compound  symmetry  system  method  remark  result
LiSr$_2$AgO$_4$  P4/mmm  uniaxial [001] strain of +1.5%  AM05  -  volume 14 A^3/atom
Ba3SrCa2S6  Cm  -  r²SCAN  -  lowest zone-centre optic mode frequency (negative when imaginary) 67.77 cm⁻¹; mean high-frequency relative permittivity 4.494; mean long-wavelength refractive index 2.120
PdSeO4  C2/c  on the lattice of PdSO4  HSE06  -  calculated energy band gap 3.4 eV
ordered Ga$_{0.25}$Al$_{0.25}$In$_{0.5}$Sb$_{0.25}$As$_{0.75}$  Pmm2  -  r²SCAN  -  volume 27 A^3/atom
In$_2$AgSn$_2$  P3m1  -  PET-OMat-S (machine-learned potential)  doubtful: it relaxed to a cell whose proportions differ from the given one's by over 8%  lowest zone-centre optic mode frequency (negative when imaginary) 44.72 cm⁻¹
Sc$_2$BiSbO$_8$  Cmmm  -  PBEsol  -  electron effective mass 0.27 m_e
LaTlO$_3$  P6$_3$/mmc  -  r2SCAN+D3(BJ)  -  ΔH$_f$ -2.3 eV per atom
Ba$_2$Cu$_2$SSe$_2$  C2/m  -  PBEsol  -  modulus of rigidity (Hill average) 25.96 GPa; E$_{VRH}$ 67.13 GPa; Poisson's ratio ν$_H$ in the Hill approximation 0.293; longitudinal sound speed in the polycrystalline material 3.842 km s⁻¹; polycrystalline shear wave velocity 2.079 km s⁻¹; Debye temperature from elastic constants 241.6 K
ordered Mg$_{0.5}$Hg$_{0.5}$S$_{0.25}$Se$_{0.75}$  P3m1  -  PBE0  -  calculated min. direct gap 1.687 eV
CsYHgBr6  P312  -  PBEsol  -  ΔH$_f$ -1.5 eV per atom
Cu$_2$ZnGeTe$_4$  I-4  -  HSE06  -  calculated energy band gap 0.7 eV
HfZrPtSe6  P3m1  +3.38% shear strain between [11-20] and [1-100]  r2SCAN+D3(BJ)  without LO-TO splitting  maximum zone-center phonon frequency (no LO-TO splitting) 268 cm⁻¹